First-principles data

Compound & Space group & System & Theory & Result & experiment \\
\hline
AlGaNAs & Cm & Cm order with 58% unlike pairs & DFT (PBEsol) & density 4.831 g/cm³; mean distance to the nearest neighbour 2.062 Å; lattice constant a 11.59 Å; lattice constant b 7.110 Å; lattice constant c 8.465 Å; β of the conventional cell 133.0 ° & - \\
YLaMnO4 & I4mm & - & DFT (PBE) & density 6.278 g/cm³; mean distance to the nearest neighbour 2.080 Å; lattice constant a 3.789 Å; lattice constant c 12.77 Å; mean distance from the Mn site to its 6 nearest neighbours 2.049 Å & - \\
Na3HI2 & P4/mmm & - & PBE+D3(BJ) & density 2.908 g/cm³; mean distance to the nearest neighbour 2.631 Å; lattice constant a 4.273 Å; lattice constant c 10.13 Å; mean distance from the Na site to its first shell of neighbours 2.826 Å & - \\
B1 ScSb & - & +2% uniaxial strain along [001] & DFT (LDA) & density 5.728 g/cm³; mean distance to the nearest neighbour 2.870 Å; shortest distance from Sb to its first shell of neighbours 2.870 Å; longest distance from Sb to its first shell of neighbours 2.934 Å; mean transverse strain -0.233 % & - \\
ordered ZrS0.75Se1.25 & P3m1 & - & PBE+D3(BJ) & density 5.140 g/cm³; mean distance to the nearest neighbour 2.644 Å; lattice constant a 3.613 Å; lattice constant c 24.47 Å; mean distance from the Zr site to its 6 nearest neighbours 2.651 Å & - \\
hcp Ir & P63/mmc & - & DFT (PBE) & density 21.88 g/cm³; mean distance to the nearest neighbour 2.735 Å; lattice constant a 2.750 Å; lattice constant c 4.453 Å; shortest distance from Ir to another atom 2.735 Å & Ir (fcc, Fm-3m): density = 22.5 g/cm³ (293 K) \\
Fe6CoMn & R-3m & - & DFT (PBEsol) & density 8.592 g/cm³; mean distance to the nearest neighbour 2.412 Å; lattice constant a 3.939 Å; lattice constant c 19.37 Å; mean distance from the Fe site to its 8 nearest neighbours 2.415 Å & - \\
Nb2Si2CGe3 & Amm2 & - & DFT (PBEsol) & density 5.316 g/cm³; mean distance to the nearest neighbour 2.183 Å; lattice constant a 3.635 Å; lattice constant b 6.620 Å; lattice constant c 12.25 Å; mean distance from the Nb site to its first shell of neighbours 2.380 Å & - \\